{"compound": "V_O complex with 2 N replacing 2 neighboring O, near the a-Al2O3/a-In3GaZn2O8 interface", "system": "z = 0.4 Å into amorphous Al2O3, with z = 0 at interface 1", "method": "DFT (r2SCAN)", "remark": "one site in one model; one charge is only metastable; the glass itself may hold the carrier; a broken-symmetry spin state; the same calculation in HSE06 missed its lab check", "E_t − E_v (+2/+1), a-In3GaZn2O8 [eV]": 0.08}
{"compound": "H2O2 on amorphous SiO2 with 4.1 Si-CH3 groups/nm²", "system": "molecular adsorbate, areal density 0.69 nm⁻²", "method": "r²SCAN+rVV10", "remark": "one small patch, and a learned potential made the glass; at best metastable, as a reacted form is lower in r2SCAN+rVV10", "total Bader charge summed over the adsorbate atoms, net of nuclear charge [e]": -0.03, "VL shift upon adsorption [eV]": 0.20}
{"compound": "neutral Si atom interacting with a neutral P atom in vacuum", "system": "different orbitals for different spins, lowest state found", "method": "scalar-relativistic r²SCAN", "number of unpaired electrons (n_α − n_β) at r = 0.125 Å": 1, "number of unpaired electrons (n_α − n_β) at r = 0.15 Å": 1, "number of unpaired electrons (n_α − n_β) at r = 0.2 Å": 1, "number of unpaired electrons (n_α − n_β) at r = 0.25 Å": 1, "number of unpaired electrons (n_α − n_β) at r = 0.35 Å": 3, "number of unpaired electrons (n_α − n_β) at r = 0.4 Å": 3}
{"compound": "gaseous SH", "system": "name: sulfanyl radical", "method": "ωB97M-V//ωB97X-D3(BJ)", "ΔE for cation relaxation from the neutral equilibrium structure [eV]": -0.01, "anion relaxation energy (E_relaxed − E_neutral geometry) [eV]": 0.00}
{"compound": "the reaction Ti(CH3)(Cp)* → Ti(Cp)* + CH3* on Si-terminated C54-TiSi2(111)", "method": "harmonic transition-state theory on RPBE//rev-vdW-DF2", "log10 of the forward rate constant in s⁻¹ at 200 °C": 11.5, "log10 of the forward rate constant in s⁻¹ at 300 °C": 11.8, "log10 of the forward rate constant in s⁻¹ at 400 °C": 11.9, "log10(k_rev/s⁻¹) at 300 °C, per site at unit coverages": -0.2}
{"compound": "F/Si(100)-(2×1) with F-Si-Si-F dimers", "system": "etch step (*Si)2(*SiF)SiF + HF(g) → (*Si)(*SiF)SiF2 + *SiH (HF breaking the Si-Si back bond; doped with As; As in place of a subsurface Si, two bonds from the site), 1.18 nm² supercell", "method": "HSE06-D3(BJ)//r²SCAN+rVV10", "remark": "not checked against measurements; a state is metallic, and so sensitive to the k-mesh; its electronic state is in doubt", "binding energy of the reactant to the surface (negative if bound) [eV]": -0.34}
{"compound": "HfZrO4", "space_group": "Pc", "system": "Ga on Hf's site, net spin 1 μB at charge -2 and 0 μB at charge -3", "method": "HISS", "remark": "one charge is never the lowest (negative U); the same atoms are lower as another defect", "mass-weighted atomic displacement between the relaxed -2 and -3 charge states [amu^½ Å]": 3.07, "maximum atomic displacement between charge states -2 and -3 [angstrom]": 0.28}
{"compound": "gaseous ZrCl(OH)2", "system": "name: chlorodihydroxozirconium", "method": "binary-encounter-Bethe (BEB) theory on Hartree-Fock orbitals with an ωB97M-V threshold", "remark": "not checked against measurements; Hartree-Fock's electronic state may differ from DFT's", "⟨σ_ion v⟩ for Maxwellian electrons at kT_e = 2 eV [m³/s]": 5.6e-16, "⟨σ_ion v⟩ for Maxwellian electrons at kT_e = 3 eV [m³/s]": 3.2e-15, "⟨σ_ion v⟩ for Maxwellian electrons at kT_e = 5 eV [m³/s]": 1.7e-14, "⟨σ_ion v⟩ for Maxwellian electrons at kT_e = 10 eV [m³/s]": 7.9e-14}
{"compound": "In-Ga-Zn oxide (amorphous, 5:1:6 metal atomic ratio)", "system": "O atom (bonded to 2 In and 2 Zn; 2.98 Å from the defect) at an O vacancy (charge +2; the missing O was bonded to 3 In and 1 Zn; nearest metals In at 2.4 Å, In at 2.5 Å, Zn at 2.7 Å, In at 2.9 Å and Zn at 3.1 Å)", "method": "LAK on r²SCAN geometries", "remark": "such values missed their lab check; a learned potential made the glass", "¹⁷O C_Q [MHz]": -2.15}
{"compound": "CH3CH2CH2 adsorbed on Rh(211)", "method": "rev-vdW-DF2", "q_Bader(ads) [e]": -0.14, "ΔΦ_ads at an area of 1.07 nm² per adsorbate [eV]": -0.38, "highest harmonic vibrational frequency of the adsorbate [cm⁻¹]": 3000}
{"compound": "bare Mo(110)", "system": "reaction Mo(C6H6)2 → C12H11Mo* + H* (by C-H scission) at a full inhibitor layer of aniline (bound by aniline → C6H6N* + ½ H2; 2.6 per nm²), less one molecule per cell,, 1.54 nm² cell", "method": "r²SCAN+rVV10", "remark": "not checked against measurements", "E_a from the adsorbed state [eV]": 0.53}
{"compound": "nucleophilic cleavage by F⁻ of the Si–N bond in the Si(NHSiH3)F2-NHSiH3 cluster model of Si3N4 in aqueous media", "system": "with 3 extra explicit water molecules and 1 M etchant, via an associative route", "method": "ωB97M-V/C-PCM//B3LYP-D4", "remark": "this method missed its lab check; the change with temperature is unreliable; ωB97M-V's Si-N barriers are far below those from measured etch rates", "log₁₀(k_TST/s⁻¹) per bond (80 °C, [etchant] = 1 M)": 3.8}
{"compound": "In-Ga-Zn oxide (amorphous, 4:1:1 metal atomic ratio)", "system": "O atom (bonded to 3 In and 1 Zn; 3.68 Å from the defect) at an O vacancy holding one H (charge +1; as H on metal; the missing O was bonded to 2 In, 1 Ga and 1 Zn; nearest metals Ga at 2.0 Å, Zn at 2.2 Å, In at 2.4 Å, In at 2.6 Å and In at 2.8 Å)", "method": "DFT (r2SCAN)", "remark": "not checked against measurements; a learned potential made the glass; without the cell's charged background, about 0.2 eV higher per unit of positive charge; with the core hole its sign may differ", "O 1s XPS binding energy shift (initial-state approximation) referenced to the mean of all O sites in the defect-free film [eV]": 0.22, "change in the atom's initial-state O 1s binding energy on introducing the defect [eV]": 0.10}
{"compound": "ferroelectric LiO3Ta", "space_group": "No. 161", "system": "Mg at an interstitial site (Mg_i)", "method": "r²SCAN with HSE06 band edges", "remark": "a lower state may be missing; a further charge may be stable", "lowest stable defect charge state [e]": 0.00}
{"compound": "NiAl", "space_group": "Pm-3m", "system": "free-standing 0.61 nm diameter [110] nanowire, 10 atoms per repeat, as Al5Ni5", "method": "PBEsol on rescaled r²SCAN geometries", "remark": "this method missed its lab check on elements' work functions", "workfunction ϕ [eV]": 4.31}
{"compound": "gaseous SiI2", "system": "10 Pa in N2 carrier gas at 100 Pa", "method": "unimolecular rate theory on r²SCAN-D4//PBE0-D3(BJ)", "remark": "the same calculation in ωB97M-V missed its lab check on main-group rates", "upper bound on the total one-step unimolecular decomposition rate constant, as log10(k/s⁻¹), at 100 °C": -27.5, "upper bound on the total one-step unimolecular decomposition rate constant, as log10(k/s⁻¹), at 200 °C": -19.8, "upper bound on the total one-step unimolecular decomposition rate constant, as log10(k/s⁻¹), at 300 °C": -14.7, "upper bound on the total one-step unimolecular decomposition rate constant, as log10(k/s⁻¹), at 400 °C": -11.2}
{"compound": "hexagonal La2O3", "space_group": "No. 164", "system": "Ga at an interstitial site (Ga_i), ground-state configuration along the migration path", "method": "hybrid DFT (HSE06)", "remark": "a rival form or path lies close; not checked against measurements", "relaxation volume at charge +1, Fermi level at the top of the valence band [Å3]": 18.6, "relaxation volume ΔV_rel of the +1 charge state, Fermi energy at the conduction band edge [Å3]": 19.5}
{"compound": "oxidation of the Si-Si bond in the silicon cluster model Si(SiH3)2(OH)-SiH3 by Br2 in aqueous solution", "system": "oxidation in a single elementary step, 1 molar etchant, 3 more waters included explicitly", "method": "PBE0-D3(BJ)/SMD//B3LYP-D4", "remark": "this method missed its lab check; a structure keeps a stray imaginary mode", "G_rel of the reactant complex (RC) at 25 °C, with the infinitely separated reactants set to zero [kJ/mol]": 17.7}
{"compound": "InGaZnO4 in a low-density amorphous state at 5.53 g/cm³", "system": "Ga atom (neighbours O at 1.85, 1.86, 1.93, 2.01 and 2.18 Å; nearest metal Zn at 2.77 Å; 3.26 Å from the defect) at interstitial H (charge 0; as H on metal; nearest metals Zn at 1.8 Å, Zn at 1.8 Å, Zn at 2.8 Å, Ga at 3.1 Å and Ga at 3.1 Å)", "method": "LAK on r²SCAN geometries", "remark": "a learned potential made the glass; the structure isn't a minimum in HSE06; the isotropic part lacks core polarization; this form is never the stable one in HSE06", "isotropic ⁶⁹Ga hyperfine interaction A_iso [MHz]": -46.5, "smallest-magnitude principal value of the ⁶⁹Ga hyperfine tensor [MHz]": -44.2, "principal ⁶⁹Ga HFCC (middle in magnitude) [MHz]": -47.1, "⁶⁹Ga hyperfine principal value (largest in magnitude) [MHz]": -48.2}
{"compound": "monoclinic O2Zr", "system": "Ge atom occupying a Zr lattice site (Ge_Zr), spin magnetic moments of 1 and 0 μB in charge states -1 and -2, respectively", "method": "HISS", "remark": "one charge is never the lowest (negative U); the host also self-traps holes; such values missed their lab check", "emission linewidth at 0 K for hole capture by the -2 charge state [eV]": 0.62}
{"compound": "(0001) face of beta-Si3N4 bearing 6.0 NH2 and 6.0 NH species per square nanometre", "system": "C atom (in C4H10Ga; bonded to 3 H and C; one of 2 alike) of the adsorbed product of the step N-H* + GaEt3 → N-GaEt2* + C2H6, surface concentration Γ = 0.67 nm⁻²", "method": "HSE06 ΔSCF on r²SCAN+rVV10 geometries", "remark": "not checked against measurements; the product may have lower forms", "C 1s core-level shift with respect to C bound to 3 H and one C in gas-phase triethylgallium [eV]": -1.69}
{"compound": "aqueous cleavage of the Ge-Si bond of Ge(OSiH3)2(SiH3)-SiH3 (a cluster model of SiGe under its native oxide) by F⁻", "system": "with 3 extra explicit water molecules and 1 M etchant, via an associative route", "method": "LC-ωPBE-D3(BJ)/SMD//B3LYP-D4", "remark": "this method missed its lab check; in ωB97M-V/SMD it lies below a neighboring minimum, so is no barrier from that side", "G_rel of the 3rd TS (H transfer, T = 25 °C, zero at separated reactants) [kJ/mol]": 141.0}
{"compound": "Mg/Hf co-doped rocksalt AlN with 16.7% Mg and 16.7% Hf on the cation sites", "system": "zero stress, one Al32Mg8Hf8N48 special quasirandom structure (SQS)", "method": "HSE06 on r²SCAN+rVV10 geometries", "remark": "not checked against measurements", "E_VBM − E_VBM(wurtzite), aligned at the anions [eV]": 0.15, "CBM offset from the wurtzite phase with alignment at the anions [eV]": -0.37}
{"compound": "Ru(cyclo[CH2CHCHCHCHCH])(PhEt) adsorbed on Ru(10-15)", "system": "PhEt: ethylbenzene", "method": "optB88-vdW//rev-vdW-DF2", "remark": "the same calculation in rev-vdW-DF2 missed its lab check; some starts fell apart, so it may be short-lived", "ΔE_f (vs. Ru(s), CH4(g), H2(g)) [eV]": 9.71}